formula  system  functional  remark  result
amorphous SiO2 with 4.1 OH per nm²  band of the O-H stretch of OH bonded to Si (2 modes per cell) at the reacting site before the step O-H* + SiMe3(NEt2) → O-SiMe2(NEt2)* + CH4, 1.5 nm² cell  DFT (PBEsol)  not checked against measurements; one small patch, and a learned potential made the glass  infrared intensity (per cell, field normal to the surface) 67 km/mol
atomic Cl on Co/Si-terminated CoSi(100) precovered with 1.9 cyclopentadienyl (Cp) groups per nm²  slab area 1.56 × 10⁻¹⁴ cm² per cell  RPBE//rev-vdW-DF2  the same calculation in rev-vdW-DF2 missed its lab check on clean surfaces; the clean surface's cell may differ in width  change in adsorption energy from the clean surface (positive if weaker) 0.03 eV
CH3C(O)2CHC(CH2)O* dissociation to CH3C(O)2CHC(CH)O* + H* at the (100) surface of rhodium  -  harmonic transition-state theory on optB88-vdW//rev-vdW-DF2  the same calculation in rev-vdW-DF2 missed its lab check on barriers  log10 of the forward rate constant in s⁻¹ (200 °C) 5.2; log10 of the forward rate constant in s⁻¹ (300 °C) 6.6; log10 of the forward rate constant in s⁻¹ (400 °C) 7.6; log10 of the backward rate constant in s⁻¹ (300 °C, per site at unit coverages) 8.1
SiCl2 adsorbed on Si-terminated Mo3Si(110) precovered with 8.9 C per nm²  1.35 nm² cell  rev-vdW-DF2  the surface itself rearranges; an adsorbed state may be short-lived; may include a further rebuilding of the surface  shortest bond from adsorbate Cl to surface Mo 2.63 Å; shortest bond from adsorbate Si to surface Si 2.39 Å; shortest bond from adsorbate Si to surface Mo 2.53 Å; longest Cl-Si bond length within the adsorbate 2.22 Å